Computed values

Formula; Space group; Theory; Volumetric mass density [g/cm³]; Average nearest-neighbor distance ⟨d_NN⟩ [Å]; Lattice constant a [Å]; Lattice parameter c [Å]; avg. NN distance at the Mo site (8 neighbors) [Å]
MoPtAl2; P4/mmm, No. 123; PBEsol; 9.914; 2.665; 4.178; 3.310; 2.665